Computed values

[rev-vdW-DF2] reaction of adsorbed AlCl2 with adsorbed CuI to form adsorbed AlCl2I and an adsorbed copper atom on Al/Cu-terminated θ-CuAl2(101) (remark: the saddle is only one stage's, and another may be higher; DFT didn't follow the whole path): Cu-I distance in the transition state (breaking bond) = 3.74 Å, Al-I distance in the transition state (forming bond) = 2.59 Å, magnitude of the transition state's imaginary frequency (rigid slab) = 13 cm-1, net Bader charge on the adsorbate in the transition state = -1.24 e, zero-point correction to the forward barrier = 0.00 eV
[harmonic transition-state theory on r²SCAN+rVV10//rev-vdW-DF2] reaction SiH3Cl* → SiH3* + Cl* on Ni-terminated δ-Ni2Si(100) (axes b < a < c) precovered with 5.7 CO per nm², 1.05 nm² surface supercell (remark: the same calculation in rev-vdW-DF2 missed its lab check on clean surfaces' barriers; the layer rearranges into a higher form than its reference, and a lower one may exist; the barrier may be too high, as the path starts above the reactants' lowest state; no saddle was found on the path): log10 of the backward rate constant in s⁻¹ (300 °C, per site at unit coverages) = 5.2
[HSE06 hybrid DFT] near-interface O vacancy complexed with 2 H atoms at HfO2/Si(001), in amorphous HfO2, 2.7 Å from interface 1, where the upper (001) face of Si meets HfO2 (remark: one site in one model; a nearby site is lower; a lower state of another sort isn't counted; a lower structure may be missing; not checked against measurements): passivation reaction energy (negative if exothermic) exchanging atoms with H2 molecules (Fermi level at mid-gap of Si) = -0.40 eV
[RPBE] regular bond between Si and O near the interface of amorphous SiO2 on β-phase Ga2O3(-201), 1.7 Å into the amorphous SiO2 from interface 1, total charge 0, reaction: Si-O + H2 → Si-H + H-O (remark: one path at one site in one model; the bonds that change differ from those named; an end point may not be fully relaxed; the reactants have a lower arrangement; not checked against measurements): reaction energy (final less initial state) = -0.41 eV
[HSE06 on r²SCAN geometries] aluminum nitride (AlN) (No. 186), cleavage through a sheet of Bi on N sites in the (10-10) plane, wurtzite-type, 1 Bi per 4 planar primitive cells (1.62 at./nm²), electrically neutral cell, fracture through the 1.79 Å gap between atomic planes, Al and N in the outermost layer of each face (remark: not checked against measurements; may depend on the slab's thickness): change in the relaxed work of separation per Bi atom (its segregation energy from the crystal to the new surface, negative if it embrittles) = -7.73 eV, relative change in the relaxed work of separation (from the pure crystal's) = -42.9 %, relaxed work of separation (both faces together) = 2.67 J/m²
[RPBE//r²SCAN+rVV10] a-Si2N2O (1.7 NH2 nm⁻², 3.4 OH nm⁻², 3.4 NH nm⁻²), etch step (*NH)2(*O)SiF + HF(g) → (*NH)2SiF2 + *OH (HF breaking the Si-O back bond, with a neighbouring group of the surface as the proton's relay), Si center with initial d(Si–F) = 1.59 Å, d(Si–O) = 1.64 Å and d(Si–N) = 1.69, 1.71 Å, breaking the 1.64 Å bond, cell area 1.18 nm² (remark: not checked against measurements; one patch of a glass that a learned potential made; one site of one small amorphous model; the surface is metastable, as it has a lower form): adsorption energy before reaction (negative if bound) = -0.57 eV, reaction energy (from the separated reactants to the product, at the best site found) = -0.55 eV
[harmonic transition-state theory on optB88-vdW//rev-vdW-DF2] the reaction Rh(C2H4)2(Cp)* → Rh(C2H4)(Cp)* + C2H4* on Rh(111) precovered with 12.7 H per nm², 1.57 nm² cell (remark: the same calculation in rev-vdW-DF2 missed its lab check on clean surfaces' barriers; any barrier to entering the layer is left out; only an estimate, as no saddle converged; may be too fast, as any rise to the separated fragments isn't counted): log10 of the reaction probability per collision from the gas (300 °C, if the layer doesn't block it) = -2.5
[r²SCAN+rVV10] hydroxylated m-ZrO2(001) (7.5 bridging OH/nm²) after adsorption of 5.6 HF/nm², surface unit cell of 1.07 nm² (remark: a lower structure may exist; a rebuilt layer, which a real surface needn't reach): highest occupied level of the slab's upper half (relative to vacuum) = -6.95 eV, lowest unoccupied level of the slab's upper half (relative to vacuum) = -2.65 eV
[HSE06 ΔSCF on r²SCAN+rVV10 geometries] hydroxylated hexagonal La2O3(0001) (10.0 OH/nm²), F atom (bonded to Mo, and to 2 La of the surface) of intact adsorbed MoF6, 0.83 nm⁻² coverage (remark: its lab check passed, but had no case like this; one of several forms of this termination; the surface is metastable, as it has a lower form; a bond of the surface opens; a little less sure, as it converged slowly): core-level F 1s binding energy (from the vacuum level of the adsorbate-free surface, calibrated to one measured line) = 688.17 eV
[HSE06 on r²SCAN+rVV10 geometries] wurtzite ZnO doped with Ga (12.5% of cation sites), charge-compensated by cation vacancies (6.25% of cation sites), unstressed, one Zn39Ga6O48 SQS, uniform polarity inversion across the flat-layer hexagonal state (remark: not checked against measurements): switching barrier = 86.6 meV per formula unit
[DD-PBE0 on HSE06 geometries] polar orthorhombic hafnium oxide (No. 29), defect pair of the O self-interstitial and a Ti atom occupying a Hf lattice site, charge +1, spin 1/2, about C1 symmetry, nucleus: O with 3 Hf at 2.06 to 2.14 Å, 2.59 Å from the atom with the most spin (remark: this charge is never the stable one; the electron may be partly the host's own): isotropic ¹⁷O hyperfine coupling a = -5.18 MHz, axial ¹⁷O hyperfine coupling b (A∥ = a + 2b) = -3.86 MHz, quadrupole coupling eQVzz/h of ¹⁷O = 2.27 MHz, net spin on the atom (in its Voronoi cell) = 0.021 electrons
[r2SCAN meta-GGA] 2H-tungsten disulfide, defect pair of a missing W atom and a Ta atom occupying a W lattice site, 2H polytype, at the measured lattice, charge -1, atom: S with 1 W at 2.37 Å and 1 Ta at 2.40 Å, 2.4 Å from the defect: Bader charge of S (ground state) = -0.69 e, change in the Bader charge of S (from the perfect crystal) = -0.01 e